Computed values

Crystal, Space group, Theory, Result
CuAlSiSe4, I-4, DFT (r2SCAN), 16 component of the elastic stiffness tensor in Voigt notation -0.1 GPa
SrMgF4, Cmc21, DFT (r2SCAN), 11 component of the elastic stiffness tensor in Voigt notation 178 GPa; 12 component of the elastic stiffness tensor in Voigt notation 40.5 GPa; 13 component of the elastic stiffness tensor in Voigt notation 70.5 GPa; 22 component of the elastic stiffness tensor in Voigt notation 95.1 GPa; 23 component of the elastic stiffness tensor in Voigt notation 44.2 GPa; 33 component of the elastic stiffness tensor in Voigt notation 113 GPa
MgFeCr4O8, Cm, r²SCAN+U and HSE06, 11 component of the elastic stiffness tensor in Voigt notation 293 GPa; 12 component of the elastic stiffness tensor in Voigt notation 139 GPa; 13 component of the elastic stiffness tensor in Voigt notation 130 GPa; 22 component of the elastic stiffness tensor in Voigt notation 310 GPa; 23 component of the elastic stiffness tensor in Voigt notation 129 GPa; 33 component of the elastic stiffness tensor in Voigt notation 319 GPa
Li2SnSe3, Cc, r²SCAN+rVV10 and r²SCAN, 44 component of the elastic stiffness tensor in Voigt notation 12.3 GPa; 55 component of the elastic stiffness tensor in Voigt notation 12.2 GPa; 66 component of the elastic stiffness tensor in Voigt notation 11.1 GPa; 15 component of the elastic stiffness tensor in Voigt notation -1.7 GPa; 25 component of the elastic stiffness tensor in Voigt notation -0.7 GPa; 35 component of the elastic stiffness tensor in Voigt notation -4.3 GPa
In2Te3, Cc, r²SCAN+rVV10 and r²SCAN, 11 component of the elastic stiffness tensor in Voigt notation 39.9 GPa; 12 component of the elastic stiffness tensor in Voigt notation 16.4 GPa; 13 component of the elastic stiffness tensor in Voigt notation 9.7 GPa; 22 component of the elastic stiffness tensor in Voigt notation 42.6 GPa; 23 component of the elastic stiffness tensor in Voigt notation 11.7 GPa; 33 component of the elastic stiffness tensor in Voigt notation 62.0 GPa
barium calcium borate fluoride (BaCa(BO3)F), Cm, DFT (r2SCAN), 46 component of the elastic stiffness tensor in Voigt notation 1.2 GPa
huntite-type yttrium gallium borate, -, DFT (r2SCAN), 11 component of the elastic stiffness tensor in Voigt notation 370 GPa; 12 component of the elastic stiffness tensor in Voigt notation 213 GPa; 13 component of the elastic stiffness tensor in Voigt notation 109 GPa; 33 component of the elastic stiffness tensor in Voigt notation 248 GPa; 44 component of the elastic stiffness tensor in Voigt notation 57.1 GPa; 14 component of the elastic stiffness tensor in Voigt notation 20.8 GPa
Ag2MnSnS4, Pmn21, r²SCAN and PBEsol+U, 11 component of the elastic stiffness tensor in Voigt notation 76.5 GPa; 12 component of the elastic stiffness tensor in Voigt notation 43.9 GPa; 13 component of the elastic stiffness tensor in Voigt notation 40.0 GPa; 22 component of the elastic stiffness tensor in Voigt notation 75.4 GPa; 23 component of the elastic stiffness tensor in Voigt notation 47.4 GPa; 33 component of the elastic stiffness tensor in Voigt notation 94.3 GPa